Simulation summary

crystal  system  functional  remark  result
otherwise H-covered Si(110)  band of the Si-H stretch of SiH bonded to three Si (3 modes per cell) at the reacting site before the step Cl* + H* → HCl(g) (at two bonded surface atoms (Si-Cl and Si-H)), 1.3 nm² cell  PBEsol  not checked against measurements  per-cell infrared absorption intensity for light polarized normal to the surface 16 km/mol
α-cristobalite SiO2(101) with 4.9 single silanols per nm²  band of the antisymmetric deformation of SiH3 bonded to O (2 modes per cell) at the reacting site after the step Hf-O-H* + SiH3(NiPr2) → Hf-O-SiH3* + HNiPr2 (earlier: HfCl4 binds at O-H and loses Cl as HCl, then H2O replaces the grafted group's Cl with OH, releasing HCl (three times)), 1.6 nm² cell  r²SCAN+rVV10  not checked against measurements; the product may have lower forms  per-cell infrared absorption intensity for light polarized normal to the surface 8.5 km/mol
(0001) face of beta-Si3N4 carrying 6.0 NH2 sites and 6.0 NH sites per nm²  band of the antisymmetric N-H stretch of weakly hydrogen-bonded NH2 bonded to Si (3 modes per cell) at the reacting site before the step N-H* + Si(nPr)Cl3 → N-Si(nPr)Cl2* + HCl, supercell cross-section 1.5 nm²  PBEsol  not checked against measurements; rough, from few k-points  IR band intensity per simulation cell (sum over both field directions parallel to the surface) 110 km/mol